First-principles data

W3NbS6Se2 (space group P-6m2), neutral vacant selenium site (Va_Se), supercell size: 36 atoms, reference: pure elements / rVV10 / ΔEf 1.89 eV
Al6Cu2CoRu (space group P3m1), neutral aluminum-on-ruthenium antisite defect (Al_Ru), supercell size: 40 atoms, reference: pure elements / hybrid DFT (HSE06) (remark: doubtful: it includes the strain energy of another functional's geometry) / ΔEf 1.59 eV
Ag2LaO4 (space group C2/c), neutral silver-on-lanthanum antisite defect (Ag_La), 28 atoms/cell / DFT (PBEsol) / mean outward displacement of first-shell atoms from the defect site 0.026 Å / largest host-atom relaxation distance 0.087 Å
CoIr4 (space group C2/m), neutral vacant iridium site (Va_Ir), 30 atoms/cell / PBEsol+DMFT / largest paramagnetic-state d-shell local moment at long times 0.632 μB / max. instantaneous d moment 1.623 μB
FeGe2 (iron digermanide), slab cut parallel to the (100) plane, ≈9 Å thick, Ge → Pb substitution at the outermost Ge sites / HISS / magnetic moment per atom 0.80 Bohr magnetons per atom
Cu2PdLa5 (space group Fmmm) / OFR2 / N(E) within ~0.4 eV of EF 1.231 states/eV per atom
Al2InSb3 (010) (space group Imm2), 13.3 Å thin film / DFT (LDA) / ionization potential (IP) 4.75 eV
SnAt2 (space group P63mc), two-dimensional (2D) nanosheet, N = 2 layers / N12-SX / CBM depth below vacuum 3.52 eV